Computed values

monoclinic hafnium dioxide (P2₁/c), (Ti_Hf + Lu_Hf) complex, charge +2, spin 3/2, about C1 symmetry, nucleus: O with 1 Ti at 1.83 Å, 1 Lu at 2.27 Å and 1 Hf at 2.32 Å, 2.55 Å from the atom with the most spin by r2SCAN on HSE06 geometries (remark: in a test radical the isotropic part was over 25% off the all-electron value) -> ¹⁷O isotropic hyperfine coupling constant -14.5 MHz, A_dip(¹⁷O) (A∥ = A_iso + 2A_dip) 6.60 MHz